Simulation summary

Calculations on an O atom (bonded to 1 In, 2 Ga and 1 Zn; 3.47 Å from the defect) at interstitial H (charge -1; as a hydroxyl; nearest metals Ga at 2.5 Å, Ga at 2.5 Å, Zn at 2.6 Å, Zn at 3.0 Å and In at 3.3 Å) in amorphous InGaZnO4 with HSE06 on r2SCAN geometries (remark: such values missed their lab check; a learned potential made the glass; it may ionize in a larger cell; metals trap two of the electrons, and in HSE06 such forms are almost never as stable as charge +1; includes a lasting rearrangement of the glass) yield a ¹⁷O quadrupole coupling constant (C_Q) of 3.00 MHz.